Computed values

Formula; Space group; System; Functional; Remark; Result
Ni₈As₂P; C2/m; -; MACE-MPA-0 (machine-learned potential); -; cell volume per atom 11.7 Å^3/atom
FeBiO4; I41/a; at 6 GPa; r2SCAN-L; -; "electronic density of states near the Fermi level (within about 0.4 eV) 0.264 states/eV per atom; spin polarization near the Fermi level 63.64 %; largest single-site spin moment (m_max) 2.589 μB"
ordered TiGa₀.₇₅Al₀.₂₅; Pmm2; at the lattice parameters of Zr₄Ga₃Al; DFT-r2SCAN; -; "electronic density of states near the Fermi level (within about 0.2 eV) 0.889 states/eV per atom; shear modulus (VRH average) 40.51 GPa; isotropic Young's modulus in the Voigt–Reuss–Hill (VRH) scheme 95.43 GPa; ν_VRH 0.178; polycrystalline longitudinal sound velocity 4.759 km s⁻¹; transverse wave speed c_T in a polycrystalline solid 2.979 km s⁻¹"
SnHg₃S₄ (tin mercury sulfide); P-43m; +1% equibiaxial strain in (001); DFT (LDA); doubtful: the gap is so narrow that the bands may be inverted; directionally averaged hole effective mass (harmonic mean) 0.994 m_0